Simulation summary

Q: What does r²SCAN give for Re-for-Ti substitution in amorphous TiB₂ (averaged over sites) (remark: a learned potential made the glass)?
A: The QB(Re) is 0.16 e, the atomic volume of Re from Bader analysis is 15.9 Å³, the on-site magnetic moment of Re is 0 Bohr magnetons and the first-neighbour distance of the Re atom is 2.21 Å.